formula	space group	method	remark	energy of mixing from CrSiTe3 and CuSiTe3 in the R-3 structure [meV/atom]
CrCuSi2Te6	R3	DFT (LDA)	doubtful: it includes the strain energy of another functional's geometry	15.77